Calculated properties

At the r2SCAN with semicore states level, a Zn atom (bonded to 4 O at 1.94 to 2.12 Å) in amorphous InGaZnO4 generated with a cooling rate of 3 K/ps (quenched structure 1, no defects) (remark: such values missed their lab check; a learned potential made the glass) shows a zinc-67 quadrupolar coupling C_Q of 16.4 MHz.